DFT results

r2SCAN+rVV10 predicts that the reaction [S]* + Ta(NMe2)5 → NMe2* + [S]Ta(NMe2)4 (Ta(NMe2)5 = pentakis(dimethylamido)tantalum) at a full inhibitor layer of butanethiol (bound by BuSH → C4H9* + S* + ½ H2; 2.7 per nm²) on clean (110) surface of tungsten (supercell area of 1.48 nm²) has a Ta–S distance between the reacting atoms in the transition state of 3.81 angstrom, a Ta–N distance between the reacting atoms in the transition state of 2.66 angstrom and a N–W distance between the reacting atoms in the transition state of 2.41 angstrom.